When ZnS (zinc(II) sulfide) [P42/mnm, No. 136] is calculated with DFT-LDA, the computed E_gap is 1.97 eV. Experiment gives ZnS (sphalerite, F-43m) a band gap of 3.67 eV.

We ran PBEsol+DMFT on B2 nickel titanium and found that its computed E_gap is 0.00 eV. As measured, TiNi (Pm-3m) has a band gap of 0 eV (austenite, metallic, no gap).

When Se2Cl [C2/m, No. 12] is calculated with evGW0@r2SCAN, the computed E_gap is 1.51 eV.

We ran SG4 on MoOs3 [Pmmn] (on the lattice of CrOs3) and found that its computed E_gap is 0.00 eV.

When Ba2IrNiO6 [Fm-3m, No. 225] is calculated with mBEEF, the computed E_gap is 0.48 eV.

When LiBSe2 [I-42d] (-1.5% uniaxial strain along [001]) is calculated with DFT-LDA, the computed E_gap is 1.64 eV.

We ran r2SCAN meta-GGA on Lu2RhCuGe4 [Amm2, No. 38] (-3% uniaxial strain along [010]) and found that its computed E_gap is 0.00 eV.

When Zr2Ta3Cr [R-3m, No. 166] (-1.2% uniaxial strain along [1-100]) is calculated with HSE06 hybrid DFT, the computed E_gap is 0.00 eV.

We ran HSE06+D3(BJ) on C10H10AuN2S8 [P-1, No. 2] and found that its computed E_gap is 0.38 eV.

When HfAuCuIn [F-43m, No. 216] is calculated with r2SCAN meta-GGA, the computed E_gap is 0.00 eV.

When ordered GeSe0.25Te0.75 [Pmc21, No. 26] is calculated with HSE06 hybrid DFT, the computed E_gap is 0.69 eV.

We ran DFT (PBEsol) on Fe4As3PSe4 [P1, No. 1] (P1 order with 50% unlike pairs) and found that its computed E_gap is 0.44 eV.

We ran DFT (PBEsol) on TiRu5CoAl5 [I-4m2, No. 119] and found that its computed E_gap is 0.00 eV.

When gamma-indium(II) selenide [R3m, No. 160] (+1.2% biaxial strain in the (10-10) plane) is calculated with HSE06+D3, the computed E_gap is 1.23 eV. Experiment gives unstrained InSe (γ, R3m) a band gap of 1.25 eV (single crystal, 298 K, PL peak energy, exfoliated multilayer flake about 20 nm thick, photoluminescence).

When C18H4I4N4S4 [P-1, No. 2] (at 2 GPa) is calculated with HSE06 hybrid DFT, the computed E_gap is 2.00 eV.

We ran mBEEF on Hf2Cu2GaSiAs2 [P-4m2] and found that its computed E_gap is 0.00 eV.